| formula | symmetry | functional | result |
|---|---|---|---|
| Bi6MgNb3O18 (bismuth magnesium niobium oxide) | P1 | DFT (r2SCAN) | K/μ 1.43; speed of sound (longitudinal) 4.16 km s⁻¹; transverse wave speed c_T 2.50 km s⁻¹; Debye sound velocity v_D 2.77 km s⁻¹; Debye temperature T_D 343 K; κ_L,min 0.88 W/(m·K) |
| Ti-Ga-Al compound Ti5Ga3Al | P6_3/mcm | DFT (r2SCAN) | mean net atomic charge of Ti from Bader analysis 0.97 e; mean net atomic charge of Ga from Bader analysis -1.45 e; mean net atomic charge of Al from Bader analysis -0.50 e |